| crystal | symmetry | method | formation enthalpy [eV atom⁻¹] | lab value |
|---|---|---|---|---|
| lead thorium selenide PbThSe | P4/nmm, tetragonal | r2SCAN meta-GGA | -1.3 | - |
| strontium rhodium tantalum oxide Sr2RhTaO6 | I4/m, tetragonal | r2SCAN meta-GGA | -2.7 | - |
| intermetallic Yb7LuPd8 | Pm-3m, cubic | r2SCAN meta-GGA | -0.8 | - |
| Rb3TaO4 | I-42m | r2SCAN meta-GGA | -2.4 | - |
| Y2Sc4TlPbC2 | I4/mmm, tetragonal | r2SCAN meta-GGA | -0.7 | - |
| KNa2BN2 | I4/mmm, tetragonal | r2SCAN meta-GGA | -0.7 | - |
| YAl2C2 | P-3m1 | r2SCAN meta-GGA | -0.1 | - |
| sodium lithium indium oxide NaLi4InO4 | P2/m, monoclinic | r2SCAN+rVV10 | -1.9 | - |
| intermetallic La3TiBi5 | P63/mcm, hexagonal | r2SCAN+rVV10 | -1.0 | - |
| potassium palladium iridium telluride KPd3IrTe5 | R3m, rhombohedral | r2SCAN+rVV10 | -0.4 | - |
| Na4B2O5 | C2/c, monoclinic | r2SCAN meta-GGA | -2.3 | - |
| Na5Sb2H | R3m, rhombohedral | r2SCAN meta-GGA | -0.4 | - |
| CdIn2Sn2 | P-3m1 | r2SCAN+rVV10 | 0.1 | - |
| sodium magnesium tin sulfide Na2MgSnS4 | P2/m, monoclinic | r2SCAN+rVV10 | -1.2 | - |
| Na2Sb(AsF6)F6 | R-3, rhombohedral | r2SCAN meta-GGA | -2.7 | - |
| Sc2SbO2 | I4/mmm | r2SCAN+rVV10 | -2.9 | - |
| Tl2DyCuTe3 | R3m | r2SCAN meta-GGA | -0.8 | - |
| ordered Cd0.75Zn0.25Te | Pmn21, orthorhombic | r2SCAN+rVV10 | -0.5 | - |
| Cs2NaBP2 | C2/m, monoclinic | r2SCAN+rVV10 | -0.6 | - |
| AgSnBSe4 | I-4, tetragonal | r2SCAN+rVV10 | -0.3 | - |
| Al2TiO5 | Cm | r2SCAN meta-GGA | -3.2 | Al2TiO5 (Cmcm): formation enthalpy -629.9 kcal/mol (298 K) |
| ordered Zr0.75Ti0.25N | Pm-3m, cubic | DFT (PBEsol) | -1.9 | - |
| thallium copper sulfide TlCu2S2 | I4/mmm, tetragonal | r2SCAN meta-GGA | -0.4 | - |
| zirconium molybdenum gallium boride Zr3Mo2Ga3B | P63/mcm, hexagonal | r2SCAN meta-GGA | -0.6 | - |
| o-MoRuP | - | r2SCAN meta-GGA | -0.6 | - |
| intermetallic PdPt2In2Ga | Cmmm, orthorhombic | r2SCAN+rVV10 | -0.5 | - |
| cesium barium phosphide CsBaP | F-43m, cubic | r2SCAN+rVV10 | -0.7 | - |
| antiperovskite Ca3PbO | - | r2SCAN+rVV10 | -1.8 | - |
| Ta6PdSb | Pm-3 | r2SCAN meta-GGA | -0.1 | - |
| ordered NaBr0.2Cl0.8 | R-3m, rhombohedral | r2SCAN meta-GGA | -2.0 | - |
| NIO5 | Cm, monoclinic | r2SCAN+rVV10 | -0.2 | - |
| zinc aluminum molybdenum oxide Zn4Al4Mo3O16 | P63mc, hexagonal | r2SCAN meta-GGA | -2.4 | - |